Computed values

With DFT-HSE06, we obtain for a Ca2AsI(11-20) slab (R-3m, #166) (10.8 Å film) a computed E_g (direct) of 1.845 eV.
Calculations on a Nb4Mo(110) slab (I4/m, #87) (20.6 Å film) with optB86b-vdW yield a computed band gap of 0.00 eV.
Calculations on Hf2Zr4Pt3AuNi2Al6 (Cm, #8) with DFT-r2SCAN yield a formation energy of -0.91 eV atom⁻¹.
Calculations on a neutral Mn-on-Ge antisite in Ba3MnGe2O8 (P-3m1) (28-atom cell) with TASK yield a total spin moment m_s of the cell of 13 μB and a maximum local spin moment of 4.630 μB.
Calculations on Au-site Pt (Pt_Au) (next to 4 Al, 1 Au and 5 Mn) in Mn2Au3Al (P4mm, #99) (1 in 12) with PET-OMat-S (machine-learned potential) yield a substitution energy of -0.98 eV.
With DFT-r2SCAN, we obtain for a neutral Pd vacancy (V_Pd) (site 3 of 4) in Sr3YPd8 (Cm, #8) (36-atom cell, from the pure elements) a ΔE_f of 1.98 eV.
Calculations on Fr2NaTlCl6 (Fm-3m, #225) with DFT-PBEsol yield an ε_∞ (isotropic average) of 3.276, a directionally averaged long-wavelength refractive index of 1.810 and a linear birefringence (e-ray index minus o-ray index) of 0.000.
Calculations on S-site P (P_S) in NaHS (R3m, #160) (1 in 12) with DFT-r2SCAN yield a cell length a of 4.435 Å, a lattice parameter c of 9.033 Å, a ⟨d_NN⟩ at the dopant site of 1.428 Å and a ΔV_atom/V_atom of 0.872 %.
Calculations on Sn-site vanadium in CdSnPSb (I2_12_12_1, #24) (1 in 8) with r2SCAN+rVV10 yield a total spin moment m_s of the cell of 1.021 μB and a maximum local spin moment of 1.549 μB.
With DFT-PBEsol, we obtain for the (11-20) surface of KLi2As (R-3m) (11.0 Å film) a computed E_g (direct) of 0.462 eV.
Calculations on Ir substituting for Rh in LaRhNiAl2 (Cmme) (1 in 6) with r2SCAN+SOC yield a DOS near E_F (about ±0.4 eV) of 0.602 states/eV per atom.
Calculations on Sc2V2Ge2N (I4/mmm) with DFT-r2SCAN (remark: doubtful: the cell's symmetry or starting geometry may have kept it from a lower structure) yield a DOS near E_F (about ±0.4 eV) of 0.778 states/eV per atom.
Calculations on Hf substituting for Sc (8-fold site) in Sc5Ge3 (P63/mcm) (1 in 20) with DFT-HSE06 (remark: doubtful: it includes the strain energy of another functional's geometry) yield a substitution energy of 0.52 eV.
Calculations on Ti6TaMoCu4 (I4/mmm, #139) with DFT-r2SCAN yield an atomic volume of 15.1 Å³ per atom.
Calculations on Sc substituting for Ti in LiNbO3-type MgTiO3 (R3c) (1 in 8) with DFT (LDA) yield a computed widest band gap in the vicinity of the Fermi level of 3.277 eV and a computed HOMO-LUMO gap of 0.000 eV. Experiment gives undoped MgTiO3 (R-3) a band gap of 3.7 eV (298 K).
Calculations on CsKTeSe (P3m1, #156) with DFT-HSE06 yield a conduction-band effective mass of 0.36 m_0.
Calculations on a neutral As vacancy (V_As) (3-fold site) in YHfCoAs2 (P6_3mc, #186) (30-atom cell, from the pure elements) with DFT-PBEsol yield a ΔE_f of 4.68 eV.
Calculations on Mo-site W (W_Mo) (next to 9 Ge) in TaMo3Ge7Si (Pm, #6) (1 in 6) with DFT-r2SCAN yield a DOS near E_F (about ±0.4 eV) of 0.219 states/eV per atom.
Calculations on the (001) surface of Zr2N (I41/amd) (11.9 Å film) with vdW-DF (remark: doubtful: it includes the strain energy of another functional's geometry) yield a surface energy σ of 1.66 J/m².
Calculations on a Ca4FeO5(110) slab (I4/m, #87) (10.4 Å film) with HISS yield a magnetic moment of 0.40 Bohr magnetons per atom.
Calculations on Ta2WMn (Fm-3m, #225) with DFT-PBEsol yield a Poisson's ratio (Voigt–Reuss–Hill average) of 0.316.
Calculations on a Sc2FeC2(010) slab (C2/m, #12) (9.2 Å film) with DFT-HSE06 yield a DOS near E_F (about ±0.2 eV) of 0.214 states/eV per atom, a spin polarization near E_F of 17.54 % and a maximum local spin moment of 2.450 μB.
With MS1, we obtain for a neutral In interstitial (In_i) in Zr2InS4 (P2/m, #10) (28-atom cell) a DOS near E_F (about ±0.4 eV) of 0.345 states/eV per atom.
With DFT-r2SCAN, we obtain for a neutral Si vacancy (V_Si) (site 1 of 5) in Ge9Si5 (Cm, #8) (42-atom cell) a mean outward displacement of first-shell atoms from the defect site of -0.252 Å and a maximum atomic displacement in the host lattice of 0.422 Å.